First-principles data

Calculations on Au12Zn3Cu [Im-3m] (+1.2% isotropic strain within the (001) plane) with DFT-r2SCAN yield a density of 16.37 g/cm³, a mean distance to the nearest neighbour of 2.845 Å, a shortest distance from Cu to its first shell of neighbours of 2.850 Å, a longest distance from Cu to its first shell of neighbours of 2.874 Å and a strain normal to the (001) plane of -1.959 %. With DFT-HSE06, we obtain for In4Al3N7 [R3m] a density of 7.115 g/cm³, a mean distance to the nearest neighbour of 2.173 Å, a lattice constant a of 3.098 Å, a lattice constant c of 53.76 Å and a mean distance from the In site to its 6 nearest neighbours of 2.272 Å. With DFT-r2SCAN, we obtain for TiSSe4O12 [P-1] a density of 3.924 g/cm³, a mean distance to the nearest neighbour of 1.740 Å, a lattice constant a of 4.756 Å, a lattice constant b of 6.576 Å, a lattice constant c of 8.340 Å and a mean distance from the S site to its 6 nearest neighbours of 1.945 Å. With DFT-PBEsol, we obtain for LiCoN [Pmn2_1] a density of 4.779 g/cm³, a mean distance to the nearest neighbour of 1.868 Å, a lattice constant a of 2.760 Å, a lattice constant b of 4.775 Å, a lattice constant c of 4.212 Å and a mean distance from the Co site to its 3 nearest neighbours of 1.820 Å. With DFT-r2SCAN, we obtain for CaV3O8 [P2_1/m] a density of 3.571 g/cm³, a mean distance to the nearest neighbour of 1.740 Å, a lattice constant a of 7.407 Å, a lattice constant b of 5.556 Å, a lattice constant c of 7.867 Å and a β of the conventional cell of 112.8 °. Calculations on Pd2AuSn [Pmmm] with DFT-r2SCAN yield a density of 12.96 g/cm³, a mean distance to the nearest neighbour of 2.838 Å, a lattice constant a of 4.020 Å, a lattice constant b of 8.146 Å, a lattice constant c of 8.267 Å and a mean distance from the Au site to its 12 nearest neighbours of 2.897 Å. With DFT-PBEsol, we obtain for Mn3Pd3Pt2Ni2 [P4mm] a density of 12.23 g/cm³, a mean distance to the nearest neighbour of 2.580 Å, a lattice constant a of 2.805 Å, a lattice constant c of 17.11 Å and a mean distance from the Pd site to its first shell of neighbours of 2.769 Å. With DFT-r2SCAN, we obtain for V5W3Pd4 [I4mm] (I4mm-ordered, unlike-pair fraction 33%) a density of 11.74 g/cm³, a mean distance to the nearest neighbour of 2.614 Å, a lattice constant a of 4.314 Å and a lattice constant c of 18.73 Å. With DFT-r2SCAN, we obtain for ordered InP0.5As0.5 [P3m1] a density of 6.272 g/cm³, a mean distance to the nearest neighbour of 2.793 Å, a lattice constant a of 3.924 Å and a lattice constant c of 26.65 Å. With DFT-PBEsol, we obtain for Mn2CuPb [F-43m] a density of 10.35 g/cm³, a mean distance to the nearest neighbour of 2.707 Å, a lattice constant a of 6.251 Å and a mean distance from the Pb site to its 8 nearest neighbours of 2.707 Å. Calculations on CrTi3C2N2 [P-6m2] with DFT-r2SCAN yield a density of 5.077 g/cm³, a mean distance to the nearest neighbour of 2.155 Å, a lattice constant a of 2.986 Å, a lattice constant c of 10.49 Å and a mean distance from the Ti site to its 6 nearest neighbours of 2.171 Å. Calculations on LaZn3O4 [Pm-3n] with DFT-r2SCAN yield a density of 6.579 g/cm³, a mean distance to the nearest neighbour of 2.131 Å, a lattice constant a of 5.862 Å and a mean distance from the Zn site to its 4 nearest neighbours of 2.073 Å.